Simulation summary

r2SCAN+rVV10 predicts that K2PbBi2 (space group C2/m) has a heat of formation of -0.40 eV atom⁻¹.